r2SCAN predicts that a substitutional Pb impurity at the Al site in LiCd$_2$AlSe$_4$ in I$\bar{4}$, #82 (1 in 5) has a ΔE$_{sub}$ of 2.4 eV.

PBEsol+DMFT predicts that Ba$_3$Cu$_2$Fe$_2$O$_5$Se$_2$ in I4/mmm, #139 (remark: not the ground state) has a largest local d moment surviving at long times in the paramagnet of 4.645 μB and a max. d-shell μ$_{inst}$ of 4.679 μB.

r2SCAN+SOC gives a substitutional Nb impurity at the Ta site in TaWGe in P31m, #157 (1 in 9) an average DOS within approximately ±0.4 eV of the Fermi level of 0.376 states/eV per atom.

BEEF-vdW gives a (111)-oriented HoIn$_3$ surface in Pm$\bar{3}$m, #221 (5.3 Å film) a spin polarization around the Fermi energy of -69.40 % and a highest spin magnetic moment among all atomic sites of 3.278 μB.

PBEsol gives a (110)-oriented BaSr$_2$CrF$_8$ surface in P$\bar{1}$, #2 (10.6 Å film) a total magnetic moment per atom of 0.3 Bohr magnetons per atom.

PBEsol gives the (11-20) surface of YScPd2Ga2 in P-3m1 (6.6 Å film) an average DOS within approximately ±0.2 eV of the Fermi level of 0.946 states/eV per atom.

HSE12s gives Ti$_2$Pt$_2$CoCu$_3$ in Pm, #6 a calculated energy band gap of 0.0 eV.

HSE06 gives a substitutional O impurity at the S site (next to 2 Ag and 2 Ge) in Ag$_2$GeS$_3$ in Cm, #8 (1 in 18) an a-axis length of 7.114 angstrom, a b-axis length of 12.04 angstrom, a c-axis lattice parameter of 6.314 angstrom, a ⟨d⟩ from the doped site to its 4 NNs of 2.524 angstrom and a relative change in volume per atom of -0.703 %.

MS1 predicts that the neutral N interstitial in Sc$_3$Pt$_2$Ag$_3$ in P31m, #157 (24-atom cell) has an average DOS within approximately ±0.4 eV of the Fermi level of 0.480 states/eV per atom.

r2SCAN+D3(BJ) gives a substitutional Al impurity at the Ge site in Ti$_3$Ir$_2$Ge$_3$ in P$\bar{6}$2m, #189 (1 in 9) a ΔE$_{sub}$ of 0.0 eV.

HSE06 predicts that TaPt in P4/nmm, #129 has an average DOS within approximately ±0.4 eV of the Fermi level of 0.350 states/eV per atom.

optPBE-vdW gives a substitutional Mg impurity at the Ag site (next to 6 Ag and 6 Co) in Co$_5$Ag$_3$ in P1, #1 (1 in 12) (remark: doubtful: it includes the strain energy of another functional's geometry) a ΔE$_{sub}$ of -1.1 eV.

r2SCAN predicts that a neutral Si-on-Ni antisite defect in V$_2$CoNiSi$_2$ in R$\bar{3}$m, #166 (24-atom cell, from the pure elements) has a formation enthalpy of 0.1 eV.

r2SCAN gives a neutral N vacancy defect (site 3 of 4) in Sn$_3$Ge$_2$SiN$_8$ in R3m, #160 (56-atom cell) a largest host-atom relaxation distance of 0.294 angstrom.

rVV10 gives an As_Se center (next to 3 W) in W3ReSe4Te4 in Imm2 (12.5% As doping) an average DOS within approximately ±0.4 eV of the Fermi level of 0.393 states/eV per atom.

mBJ predicts that AlGeS$_3$ in P$\bar{3}$1m, #162 has a calculated energy band gap of 2.5 eV.

HSE06 predicts that a slab cut parallel to the (11$\bar{2}$0) plane of BaSrPtSi (about 11 Å thick (on the ordered crystal's own axes), with La for the outermost Ba) has an average DOS within approximately ±0.2 eV of the Fermi level of 0.583 states/eV per atom.

HSE06 gives a (100)-oriented Rb$_4$GaI$_5$ surface in I4, #79 (11.2 Å film) a surface energy of 0.1 J/m².

HSE12s gives the (11-20) surface of Rh2Sn3 in P63/mmc (6.3 Å film) an average DOS within approximately ±0.2 eV of the Fermi level of 0.491 states/eV per atom.

optB88-vdW predicts that NiAl2Ru2 in P4/m (remark: doubtful: it includes the strain energy of another functional's geometry) has a heat of formation of -0.5 eV atom⁻¹.

PBEsol gives a neutral Ca vacancy defect in BaCaGa$_2$Si$_2$ in P6$_3$/mmc, #194 (36-atom cell) an average DOS within approximately ±0.4 eV of the Fermi level of 0.338 states/eV per atom.

r2SCAN predicts that the (100) surface of Zn2TaN3 in Cmc21 (14.6 Å film) has an IP of 5.8 eV.

PBEsol gives a neutral Nb vacancy in NbMoN in P4/nmm (24-atom cell) an average DOS within approximately ±0.4 eV of the Fermi level of 0.428 states/eV per atom.

r2SCAN gives a (11$\bar{2}$0)-oriented VZrCN surface in R$\bar{3}$m, #166 (4.6 Å film) an electron work function of 3.4 eV.